{"formula": "Pca2₁ HfO2 with Si on 12.5% of cation sites, the dopants filling neighbouring cation planes one after another along a", "case": "zero external stress, Hf28Si4O64 periodic cell, one domain, index 1 for the long axis and 3 for the polar axis, pointing along P relative to fluorite", "xc": "LDA", "remark": "not checked against measurements", "C11 [GPa]": 389, "C22 [GPa]": 391, "C33 [GPa]": 393, "C23 [GPa]": 145, "C13 [GPa]": 131, "C12 [GPa]": 160}
{"formula": "wurtzite AlN with Dy on 16.7% of the cation sites", "case": "stress-free, one quasi-random Al40Dy8N48 cell, single domain", "xc": "HSE06", "remark": "not checked against measurements", "C11 [GPa]": 318, "C12 [GPa]": 137, "C13 [GPa]": 118, "C33 [GPa]": 293, "C44 [GPa]": 96}
{"formula": "wurtzite GaN co-doped with Mg (8.33% of cation sites) and Nb (4.17% of cation sites)", "case": "fully relaxed, single Ga42Mg4Nb2N48 SQS, single domain", "xc": "LDA", "remark": "not checked against measurements", "C11 [GPa]": 334, "C12 [GPa]": 134, "C13 [GPa]": 105, "C33 [GPa]": 355, "C44 [GPa]": 87}
{"formula": "boron-doped wurtzite GaN (8.33% of cation sites)", "case": "(0001) growth plane, -2% biaxial strain, one quasi-random Ga44B4N48 simulation cell, free of domain walls", "xc": "PBEsol", "remark": "not checked against measurements", "C11 [GPa]": 401, "C12 [GPa]": 164, "C13 [GPa]": 106, "C33 [GPa]": 434, "C44 [GPa]": 95}